Simulation summary

HSE run on ZrNbGa (100) surface (I4/mmm), 3.8 Å thick layer finished: work function = 3.65 eV
LDA run on Cs₂AgVS₄ (010) surface (Fddd), 13.9 Å thick layer finished: electron affinity = 3.59 eV
HSE run on MgZnS₂ (010) surface (Pmc2₁), 20.3 Å thick layer finished: electron affinity = 2.95 eV
WC run on OsAl₂ (001) surface (I4/mmm), 12.4 Å thick layer (remark: doubtful: it includes the strain energy of another functional's geometry) finished: surface energy = 2.10 J/m²
PET-OMAD-S (machine-learned potential) run on HfTa₄C₄ (I4/m) finished: energy of formation = -0.75 eV per atom
GGA-PBEsol run on Pd₂Au₈Ag (C2/m) finished: volume = 16.5 Å³ per atom
MS-PBEl run on Y₃Fe₄Si₄ (I4̄3m), neutral xenon at an interstitial site (Xeᵢ), 33-atom cell, μi = μi(pure element) (remark: doubtful: it includes the strain energy of another functional's geometry) finished: defect formation energy = 9.39 eV
r²SCAN+D3(BJ) run on TaCoTe₂ (P2₁/c) finished: density of states within about 0.4 eV of the Fermi level = 0.644 states/eV per atom